Formula; Space group; System; Functional; Remark; Result
Ta3NbC2; P3m1; -; r2SCAN; -; compression modulus 263 GPa
FeTi2O2(PO4)2; P21/c; -; r2SCAN+U; without scattering by spins; "BTE-calculated LTC along the a axis at 300 K using r2SCAN+U 3.71 W/m-K; lattice thermal conductivity along the b axis at 300 K (BTE, r2SCAN+U) 3.82 W/m-K; phonon thermal conductivity in the c direction at 300 K from the BTE with r2SCAN+U force constants 2.96 W/m-K; lattice thermal conductivity along the most conductive direction at 300 K (BTE, r2SCAN+U) 4.39 W/m-K; average κL at 300 K without isotope scattering (r2SCAN+U, phonon BTE) 3.70 W/m-K"
Ni5MgB2; Immm; -; Meep, on r2SCAN; -; "wire-grid extinction ratio (ER) at λ = 365 nm 25.8 dB; WGP transmittance at 365 nm 66 %"
α-Ta5Si3; I4/mcm; (411) surface; r2SCAN; -; work function φ 4.1 eV
Na2Tl3Bi; C2/m; -; r2SCAN+rVV10; -; net magnetization 0.0 Bohr magnetons per atom
Cd2GeS4; I-4; -; r2SCAN+rVV10; -; formation energy -0.6 eV per atom
Al2Ti3O; P4_132; -; phonons alone in r2SCAN, at 300 K; -; "electron MFP at 300 K (r²SCAN, incl. SOC correction if any) 4.1 nm; phonon contribution to the electrical resistivity at 300 K at the r2SCAN level, with any spin-orbit coupling (SOC) correction included 105.61 μΩ cm"
InAgTi4; Cmmm; (010) surface; r2SCAN; -; work function φ 4.3 eV
MnSrTeO6; P312; -; r2SCAN, with HSE06's ε∞; -; total (electronic + ionic) dielectric constant 10
PbNi6Y12; Im-3; (100) surface; r2SCAN; -; work function φ 3.1 eV
Mo2MgO4; Fd-3m; -; Boltzmann equation in r2SCAN+U; without scattering by spins; "lattice thermal conductivity anisotropy κ_max/κ_min at 300 K (r2SCAN+U, BTE) 1.00; lattice thermal conductivity along the least conductive direction at 300 K (BTE, r2SCAN+U) 30.79 W/m-K; average lattice thermal conductivity at 300 K (r2SCAN+U) 30.79 W/m-K"
BiMnO(AsO4); P-1; -; r2SCAN+U; -; "max. atomic moment 4.22 Bohr magnetons; μ0M 0.00 T; E(lowest non-FM order) − E(FM) -4 meV per magnetic atom"
BaLi2Si; Pmmn; (011) surface; r2SCAN; -; work function φ 1.8 eV
CdSe2O5; C2/c; -; DD-r2SCANH with spin-orbit coupling; -; DD-r²SCANH direct–fundamental gap difference Eg,dir − Eg 0.10 eV
ZrHf2C2; R-3m; -; Ziman's formula (on r2SCAN's electron-phonon coupling, with PBEsol's spin-orbit correction); -; phonon-limited TCR at 300 K 0.410 % per K
Eu2SiO4; P21/c; (110) surface; r2SCAN; -; E_surf 0.8 J/m²
HfB12; Fm-3m; -; the bands' velocities (r2SCAN, with PBEsol's spin-orbit correction); -; plasma frequency (r2SCAN, with any SOC correction) 6.73 eV
CoZnSi2O6; C2/c; -; r2SCAN+U; -; net magnetization 0.0 Bohr magnetons per atom
AgBaGe; P6_3/mmc; -; r2SCAN; -; "theoretical density 6.08 g/cm^3; energy above the lowest-energy combination of other phases 60 meV atom⁻¹; cohesive energy Ec 3.38 eV per atom; N(EF) 0.88 per eV per atom"
chalcopyrite GaAgSe2; I-42d; (110) surface; r2SCAN+rVV10; -; E_surf 0.5 J/m²
Sc3SbTe2; Immm; -; r2SCAN+rVV10; -; formation energy -1.3 eV per atom
TiNb3O6; R-3; -; r2SCAN+U; -; "BTE-calculated LTC along the a axis at 300 K using r2SCAN+U 11.60 W/m-K; lattice thermal conductivity along the b axis at 300 K (BTE, r2SCAN+U) 11.60 W/m-K; phonon thermal conductivity in the c direction at 300 K from the BTE with r2SCAN+U force constants 13.65 W/m-K; lattice thermal conductivity along the most conductive direction at 300 K (BTE, r2SCAN+U) 13.65 W/m-K; thermal-conductivity-weighted median phonon mean free path Λ50 at 300 K (Boltzmann transport, r2SCAN with Hubbard U) 110.8 nm; average κL at 300 K without isotope scattering (r2SCAN+U, phonon BTE) 12.30 W/m-K"
Cs2Zn3S4; Ibam; (112) surface; r2SCAN; -; E_surf 0.4 J/m²
PtZnO3; R3c; -; r2SCAN+rVV10; -; formation energy -1.0 eV per atom
Ni8ScP2; C2/m; -; r2SCAN; -; "ħω_p (r²SCAN) 3.40 eV; ρ(300 K) for 8 nm × 8 nm wire from r2SCAN 33.6 μΩ cm; r2SCAN electron-phonon resistivity at 77 K in the Ziman approximation 2.81 μΩ cm; r2SCAN Drude scattering time τ at 300 K 20.3 fs; phonon-limited TCR at 300 K 0.378 % per K; resistivity anisotropy ρ_max/ρ_min (r2SCAN) 1.77"
MoCa3N4; Pmn2_1; -; Boltzmann equation in r2SCAN; -; "ratio of coherence conductivity κc to total lattice thermal conductivity κL at 300 K (BTE with the r2SCAN functional) 2.98 %; ratio of maximum to minimum directional lattice thermal conductivity at 300 K from the Boltzmann transport equation with the r2SCAN functional 1.91; 300 K lattice thermal conductivity (LTC) in the lowest-κ direction from r2SCAN Boltzmann transport calculations 7.40 W/m-K; mean fractional phonon linewidth at T = 300 K from r²SCAN Boltzmann transport calculations 1.57 %; average κL (r2SCAN, 300 K) 10.6 W/m-K"
AlSc3N2; P6_3/mmc; -; isotropic Eliashberg theory in r2SCAN; -; r2SCAN superconducting transition temperature from isotropic Eliashberg theory including any spin-orbit correction 1.1 K
pyrochlore Ti2Y2O7; -; -; PBE0; -; net magnetization 0.0 Bohr magnetons per atom
Pd3YSe4; Pm-3n; -; r2SCAN; -; net magnetization 0.0 Bohr magnetons per atom
AlBa3O5; Pnma; -; HSE06; -; calculated smallest direct band-gap energy Eg,dir 1.87 eV
CdTl2GeTe4; I-42m; -; HSE06; -; calculated E_gap 0.7 eV
AlTa3C2 MAX phase; -; (0001) surface; r2SCAN; -; E_surf 2.6 J/m²